Computed values

Formula; Symmetry; Functional; Directionally averaged hole effective mass (harmonic mean) [m_0]; Hill shear modulus [GPa]; Modulus of elasticity (Hill average) [GPa]; Single-crystal elastic constant C11 [GPa]; Single-crystal elastic constant C12 [GPa]
Sr2AuP; Fm-3m, #225; r2SCAN; 0.187; 28.99; 72.73; 111.8; 18.06